First-principles data

With DFT (PBEsol), we obtain for the [001]-oriented step edge on the (110) face of AlNi (Pm-3m, #221) (one-layer step without reconstruction, taken from a (430) vicinal with 14.2 Å terraces, most stable PBEsol edge at the centre of the chemical potential window, lowest coordination at Al (CN 8), 0.5 more Al per period along the step than bulk and terraces account for) a relaxation-induced lowering of the step energy E_step per repeat unit along the edge of 68 meV, a number of extra broken bonds per step period relative to the terraces (2.98 Å cutoff) of 2, a period along the step edge of 2.86 angstrom and a height difference between adjacent terraces of 2.02 angstrom.

With DFT (r2SCAN), we obtain for chlorine hopping between interstitial positions in cubic BAs (F-43m, #216) (path: the lowest for long-range travel, charge +1) (remark: not checked against measurements) an E_mig of 1.62 eV, a volume of migration, defined as +∂Em/∂p of 1.9 Å^3, a lowest slope of migration energy vs. tensile biaxial strain in the (001) plane among hop orientations of -104 meV/%, a biaxial strain sensitivity of the activation energy for migration, (001) plane, tension positive, signed maximum over orientations of 130 meV/%, a (∂Em/∂ε)_min over orientations, uniaxial stress along [110], tension positive of -98 meV/% and a (∂Em/∂ε)_max over orientations, uniaxial stress along [110], tension positive of 88 meV/%.

With transition-state theory on rev-vdW-DF2//r2SCAN+rVV10, we obtain for Mo(CO)6 adsorbed on a full inhibitor layer of butyl(dimethylamino)dimethylsilane (bound by SiMe2(nBu)(NMe2) → SiC8H20N* + ½ H2; 2.0 per nm²) on clean (110) surface of molybdenum (1.54 nm² supercell) (remark: not checked against measurements; with estimated vibrations) a decadic logarithm of the molecular desorption rate constant in s⁻¹ at 150 °C of 12.9.

With HSE06 ΔSCF on r2SCAN geometries, we obtain for the point defect Al_{Zn} in ZnGaInO4 (P2/m, #10) (Ga and Zn ordered in rows, charge +1, atom: Al with 5 O at 1.79 to 2.24 Å, part of the defect) (remark: such values missed their lab check, which had only other elements) an Al 2p core-level shift with respect to Al_Ga in the 0 charge state of 0.61 eV.

With RPBE-D3//r2SCAN+rVV10, we obtain for HI adsorbed on hydroxylated m-ZrO2(-111), 4.5 bridging OH nm⁻² (molecular adsorption, coverage 0.75 nm⁻²) (remark: not checked against measurements; at best metastable, as a reacted form is lower in r2SCAN+rVV10) an E_ads (negative for stable adsorption) of -0.38 eV.

Calculations on TiNi2Cu (Pmmn) (with the a axis shorter than b) with RPBE (remark: not checked against measurements) yield a ballistic-limit conductance per cross-sectional area, current crossing the (111) plane of 0.626 ×10¹⁵ S/m² and a ⟨G/A⟩ in the ballistic limit, averaged over all plane normals of 0.630 ×10¹⁵ S/m².

With PBEsol on rescaled r2SCAN geometries (VASP), we obtain for Ge on Si's site at the I3 (T2) stacking fault on (0001) in Si (P63/mmc) (charge 0) (remark: not checked against measurements) a ΔE_seg (site adjacent to the fault plane, nearest position, negative = segregation favored) of -0.006 eV.

Calculations on the etch step (*CH2)(*O)2SiF + CH3F(g) → (*O)2SiF2 + *CH2(CH3) (CH3F breaking the Si-C back bond; CH2 in place of one of the site's O neighbours) on hydroxylated low-cristobalite SiO2(101) with 4.9 non-geminal silanols per nm² (1.63 nm² surface cell) with rev-vdW-DF2//r2SCAN+rVV10 (remark: r2SCAN+rVV10 missed its lab check on barriers) yield an activation energy from the adsorbed state of 3.10 eV and a relative energy of the transition state, with the separated reactants as zero of 2.79 eV.

With RPBE//r2SCAN+rVV10, we obtain for the reaction SiH2Cl2(g) → SiH2Cl* + Cl* (dissociative adsorption; SiH2Cl goes to the Ge atom and Cl to the Si atom) at two neighbouring rebonded atoms at a step's foot (bare Si and bare Ge) on otherwise H-terminated Si(001)-(2×1) with rebonded SB steps (4.73 nm² surface cell) (remark: not checked against measurements) an adsorption energy before reaction (negative if bound) of 0.00 eV and an E(product) − E(separated reactants) of -1.68 eV.

Calculations on the gas-phase silylation SiH3Cl + SiH4 → Si2H6 + HCl with r2SCAN-D4//ωB97X-D3(BJ) (remark: not checked against measurements) yield a ΔH‡(298 K) relative to separated reactants on the singlet surface of 216.3 kJ mol⁻¹.

Calculations on the gas-phase DEA channel InH(OH)2 + e⁻ → InH(OH)⁻ + OH with PBE0-D3(BJ)//ωB97X-D3(BJ) (remark: not checked against measurements) yield a 0 K thermochemical limit for the reaction of 1.95 eV.

With HISS, we obtain for missing O atom near the interface of amorphous HfO2 with amorphous In3GaZn2O8 (3.4 Å from interface 1 in a-HfO2, coordinated by 3 Hf, EF at the a-In3GaZn2O8 VBM, chemical potential referenced to O2 molecules) (remark: one site in one model; the defect moves or rebonds away from this site; not converged with the cell's size; a lower structure may be missing; not checked against measurements) a defect formation energy in charge state +2 of -1.76 eV.

With optB88-vdW//rev-vdW-DF2, we obtain for the reaction Al(acac)Cl2* → Al(acac)Cl* + Cl* on Al-terminated θ-CuAl2(001) (acac: acetylacetonate) (remark: this method puts whole depositions too far uphill; an adsorbate has partly split; the surface itself rearranges) an energy of reaction with all species adsorbed separately of -0.12 eV.

Calculations on an isolated pair of neutral Si and V atoms (lowest electronic state found, relative to the separate atoms) with scalar-relativistic LDA (remark: not checked against measurements) yield an E_int at R = 1 Å of 62.70 eV, an E_int at R = 1.1 Å of 37.73 eV, an E_int at R = 1.2 Å of 22.81 eV, an E_int at R = 1.3 Å of 13.72 eV, an E_int at R = 1.4 Å of 7.918 eV and an E_int at R = 1.5 Å of 3.836 eV.

Calculations on the Be–Zn pair (neutral atoms, isolated) (lowest-energy electronic solution found, classical scattering integral over the repulsive part of the pair potential, energy as ECM) with scalar-relativistic ωB97M-V (remark: not checked against measurements) yield a momentum-transfer cross section at 100 eV of 1.80 Å², a momentum-transfer cross section at 300 eV of 0.950 Å², a momentum-transfer cross section at 1000 eV of 0.397 Å² and a momentum-transfer cross section at 3000 eV of 0.156 Å².

Calculations on the reaction HfCl4 → HfCl3* + Cl* at a full inhibitor layer of isopropanol (bound by iPrOH → C3H7O* + ½ H2; 4.0 per nm²), less one molecule per cell, on clean (110) surface of tungsten (1.48 nm² supercell) with optB88-vdW//r2SCAN+rVV10 (remark: not checked against measurements; an unconfirmed saddle) yield a transition-state level, with the zero of energy at the separated reactants of -2.25 eV and a shift of the transition-state energy by the inhibitor, inhibited less uninhibited surface, each at its best site of 0.19 eV.